Computed values

Formula	System	Functional	Remark	log10 k_fwd (k_fwd in s⁻¹, adsorbed reactant) at 250 °C
amorphous InGaZnO4 with 6.9 OH per nm²	reaction [C4H9S]* + Ru(EtCp)2 → EtCp* + [C4H9S]Ru(EtCp) (Ru(EtCp)2 = bis(ethylcyclopentadienyl)ruthenium) at a full inhibitor layer of butanethiol (bound by BuSH + OH* → C4H9S* + H2O; 5.2 per nm²), less one molecule per cell,, 1.16 nm² cell, gas at 10 Pa	transition-state theory on rev-vdW-DF2//r²SCAN+rVV10	not checked against measurements; a lower path may exist; from a constrained structure, not a true saddle; one patch of a glass that a learned potential made; the slab has a lower form; with estimated vibrations	-30.1
TiN(111), with a full layer of O in the places of the next N, and H on one O in three, carrying the product of O-H* + MoO2Cl2 → O-MoO2Cl* + HCl	reaction MoO2Cl* + H2 → (MoO2Cl·H2)* (with its H-H bond parted), 0.93 nm² cell, gas at 10 Pa	transition-state theory on rev-vdW-DF2//r²SCAN+rVV10	not checked against measurements; includes a surface proton's move; other bonds change too; with estimated vibrations	-7.2
Cu2O(100) with a bridging OH density of 5.6 nm⁻², as a model of the native oxide on Cu	reaction O-H* + RuCp2 → O-Ru(C5H5)* + CpH (RuCp2 = bis(cyclopentadienyl)ruthenium), 1.43 nm² supercell, gas pressure 10 Pa	transition-state theory on HSE06-D3(BJ)//r²SCAN+rVV10	r2SCAN+rVV10 missed its lab check on sticking probabilities; with estimated vibrations	-9.1
a-HfO2 slab with 6.7 surface OH per nm²	reaction ZrCp(NMe2)3 → Zr(C5H5)(NMe2)2* + NMe2* (ZrCp(NMe2)3 = (cyclopentadienyl)tris(dimethylamido)zirconium), 1.19 nm² supercell, gas pressure 10 Pa	transition-state theory on ωB97M-V//r²SCAN+rVV10	r2SCAN+rVV10 missed its lab check on sticking probabilities; a lower path may exist; includes a rearrangement of the surface; one patch of a glass that a learned potential made; the saddle may be that of another motion; with estimated vibrations	-2.6